Calculated properties

Pb2SnS3 (100) [Immm], slab thickness = 8.3 Å | HSE06 | electron affinity (EA) 3.13 eV
WMoSe2Te2, ultrathin sheet | PBEsol | electron affinity (EA) 3.80 eV
HfSnSSe3, ultrathin sheet | HISS (remark: doubtful) | electron affinity (EA) 5.29 eV
CsRhSe2 (11-20) [P-3m1], slab thickness = 11.6 Å | r2SCAN | electron affinity (EA) 2.48 eV
In5Cl3I2 (100) [C2/m], slab thickness = 6.3 Å | WC | electron affinity (EA) 2.80 eV
AgInSe2 (100) [Pna21], slab thickness = 11.0 Å | HSE06 | electron affinity (EA) 4.51 eV
SnAt2, Al_{Sn} in a sheet, 1 in every 12 substituted | SOGGA | electron affinity (EA) 4.06 eV
Hf2PtS3Se3, V_{S}⁰ (site 2 of 3) in a sheet, supercell of 27 atoms | TM | electron affinity (EA) 5.37 eV